## a-HfO2/crystalline ZrAlN2 interface, with 4.5 interfacial O atoms per nm²
r2SCAN with HSE06 band edges results
remark: a learned potential made the glass; doubtful
p-type Schottky barrier: 4.187 eV

## a-HfO2/AlAu interface
r2SCAN with HSE06 band edges results
remark: a learned potential made the glass; doubtful
p-type Schottky barrier: 4.284 eV

## Y3Ru on amorphous ZrO2
r2SCAN with HSE06 band edges results
remark: a learned potential made the glass; doubtful
p-type Schottky barrier: 4.391 eV

## a-HfSiO4/crystalline Ru3Pt interface, with 7 interfacial O atoms per nm²
r2SCAN with HSE06 band edges results
remark: a learned potential made the glass; doubtful
p-type Schottky barrier: 2.921 eV

## a-HfSiO4/crystalline IrNi interface, with 4.5 interfacial O atoms per nm²
r2SCAN with HSE06 band edges results
remark: a learned potential made the glass; doubtful
p-type Schottky barrier: 2.91 eV

## a-ZrO2/W3Co interface
r2SCAN with HSE06 band edges results
remark: a learned potential made the glass; doubtful
p-type Schottky barrier: 3.787 eV

## a-ZrO2/crystalline Mo3Ru interface, with 4.5 interfacial O atoms per nm²
r2SCAN with HSE06 band edges results
remark: a learned potential made the glass; doubtful
p-type Schottky barrier: 3.407 eV

## a-HfO2/Rh3W interface
r2SCAN with HSE06 band edges results
remark: a learned potential made the glass; doubtful
p-type Schottky barrier: 3.428 eV

## crystalline TaWC2 on amorphous HfO2 with 4.5 O/nm² between them
r2SCAN with HSE06 band edges results
remark: a learned potential made the glass; doubtful
p-type Schottky barrier: 3.775 eV

## a-HfO2/crystalline Zr3TiN4 interface, with 4.5 interfacial O atoms per nm²
r2SCAN with HSE06 band edges results
remark: a learned potential made the glass; doubtful
p-type Schottky barrier: 3.516 eV

## a-Al2O3/IrNb interface
r2SCAN with HSE06 band edges results
remark: a learned potential made the glass; doubtful
p-type Schottky barrier: 4.282 eV

## largely disordered Zn3Au on amorphous Al2O3 with 4.5 O/nm² between them
r2SCAN with HSE06 band edges results
remark: a learned potential made the glass; doubtful
p-type Schottky barrier: 3.897 eV

## a-Al2O3/Ir3Ni interface
r2SCAN with HSE06 band edges results
remark: a learned potential made the glass; doubtful
p-type Schottky barrier: 3.435 eV

## crystalline W3TaN4 on amorphous Al2O3 with 2 O/nm² between them
r2SCAN with HSE06 band edges results
remark: a learned potential made the glass; doubtful
p-type Schottky barrier: 2.834 eV

## 4H-SiC covered by a-Sr0.9Lu0.1O1.05
r2SCAN with hybrid band edges results
remark: a learned potential made the glass
VBO (barrier for holes): 1.84 eV

## a-HfO2/crystalline Mo3ScN4 interface, with 4.5 interfacial O atoms per nm²
r2SCAN with HSE06 band edges results
remark: a learned potential made the glass; doubtful
p-type Schottky barrier: 2.937 eV

## GaN covered by a-Zr0.7Y0.3O1.85
r2SCAN with hybrid band edges results
remark: a learned potential made the glass
VBO (barrier for holes): 1.05 eV

## a-HfSiO4/Ni3Zn interface
r2SCAN with HSE06 band edges results
remark: a learned potential made the glass; doubtful
p-type Schottky barrier: 4.429 eV

## a-HfO2/Pd3Mo interface
r2SCAN with HSE06 band edges results
remark: a learned potential made the glass; doubtful
p-type Schottky barrier: 3.331 eV

## GaN covered by a-Ge2Sm2O7
r2SCAN with hybrid band edges results
remark: a learned potential made the glass; 4f levels left out
VBO (barrier for holes): 1.03 eV

## amorphous Ta0.6P0.4O2.5 on GaN
r2SCAN with hybrid band edges results
remark: a learned potential made the glass
VBO (barrier for holes): 1.275 eV

## a-HfSiO4/crystalline Nb3YN4 interface, with 2 interfacial O atoms per nm²
r2SCAN with HSE06 band edges results
remark: a learned potential made the glass; doubtful
p-type Schottky barrier: 4.236 eV

## a-ZrO2/CoRh interface
r2SCAN with HSE06 band edges results
remark: a learned potential made the glass; doubtful
p-type Schottky barrier: 3.233 eV

## amorphous Nb0.5Si0.5O1.93N0.21 on GaN
r2SCAN with hybrid band edges results
remark: a learned potential made the glass
VBO (barrier for holes): 0.702 eV

## 4H-SiC covered by a-Hf0.6Sr0.4O1.6
r2SCAN with hybrid band edges results
remark: a learned potential made the glass
VBO (barrier for holes): 2.546 eV

## GaN covered by a-Si0.9Ba0.1O1.63N0.18
r2SCAN with hybrid band edges results
remark: a learned potential made the glass
VBO (barrier for holes): 0.555 eV

## a-HfSiO4/crystalline Pd interface, with 7 interfacial O atoms per nm²
r2SCAN with HSE06 band edges results
remark: a learned potential made the glass; doubtful
p-type Schottky barrier: 1.956 eV

## Ru3Nb on amorphous HfSiO4
r2SCAN with HSE06 band edges results
remark: a learned potential made the glass; doubtful
p-type Schottky barrier: 4.255 eV

## a-Al2O3/largely disordered BeNi interface, with 4.5 interfacial O atoms per nm²
r2SCAN with HSE06 band edges results
remark: a learned potential made the glass; doubtful
p-type Schottky barrier: 3.604 eV

## a-ZrO2/crystalline MoN interface, with 4.5 interfacial O atoms per nm²
r2SCAN with HSE06 band edges results
remark: a learned potential made the glass; doubtful
p-type Schottky barrier: 3.11 eV

## a-HfSiO4/Ta3Ir interface
r2SCAN with HSE06 band edges results
remark: a learned potential made the glass; doubtful
p-type Schottky barrier: 4.589 eV

## a-HfO2/BeNb interface
r2SCAN with HSE06 band edges results
remark: a learned potential made the glass; doubtful
p-type Schottky barrier: 4.257 eV